DFT results

MnCdSSe in No. 160
functional: AM05
remark: not the ground state
formation energy: -0.4 eV atom⁻¹

CdAu2EuGe in No. 129
functional: PBE+U
net magnetization: 0.0 μB per atom

Nb6CP5 in No. 10, pressurized to 9 GPa
functional: GGA-PBEsol
lattice parameter a: 6.025 Å
b: 3.358 Å
unit-cell parameter c: 8.597 Å
D_calc: 6.916 g/cm^3
⟨dNN⟩: 2.340 Å
shortest C nearest-neighbour distance: 2.137 Å

ordered In0.5Ga0.5Te in No. 187
functional: PBE+D4
cell volume per atom: 32 A^3/atom

BiSb3Pb4O14 in R-3m
functional: GGA-PBE
effective mass of electrons: 1.48 m0

α-germanium nitride
functional: GGA-PBEsol
cell volume per atom: 12 A^3/atom

In2Pd2AgAu in No. 187
functional: PET-OMat-S (machine-learned potential)
frequency of the lowest Γ-point optical mode (negative values denote imaginary frequencies): -45.27 cm⁻¹

TiSiC2 in P-4m2
functional: r2SCAN+rVV10
C13: 138.3 GPa
C33: 316.3 GPa
C44: 62.80 GPa
Poisson's ratio (Hill): 0.340
polycrystalline longitudinal sound velocity: 9.021 km/s
aggregate shear-wave velocity VS: 4.444 km/s

ordered SnGeTe2.25S0.75 in No. 1, -4.5% [100] uniaxial strain, lateral dimensions fixed
functional: GLLB-SC
remark: doubtful: the k-points may have missed a band edge, or a crossing of bands
theoretical band gap: 0.6 eV

Ni3Sn2Bi2 in C2/m
functional: r²SCAN
density of states N(E) averaged over approximately EF ± 0.2 eV: 0.431 states/eV per atom

MoSnS4 in No. 156
functional: PET-OMAD-S (machine-learned potential)
remark: doubtful: it includes the strain energy of another functional's geometry
formation energy: -0.5 eV atom⁻¹

ordered CdS0.4Se0.6 in No. 12, sheared by +2.25% between the [100] and [010] axes
functional: GGA-PBEsol
density of states N(E) averaged over approximately EF ± 0.2 eV: 0.133 states/eV per atom
strain energy per atom: 1.366 meV/atom
shearing stress (τ): 0.899 GPa

SnGe5 in No. 156, pressurized to 1.5 GPa
functional: DFT-LDA
density of states N(E) averaged over approximately EF ± 0.2 eV: 0.070 states/eV per atom

WMo3O12 in Pm, -2.4% biaxial strain in the (001) plane
functional: r2SCAN+rVV10
cell volume per atom: 12 A^3/atom

Cr4NiMgO8 in No. 216, biaxially strained by +1.2% in the (111) plane
functional: GGA-PBE
net magnetization: 0.8 μB per atom

ordered AlP0.5Sb0.5 in No. 115, uniaxial strain ε = +2.4% along [100]
functional: PBE+D3
remark: without LO-TO splitting
highest optical phonon frequency at Γ: 380 cm⁻¹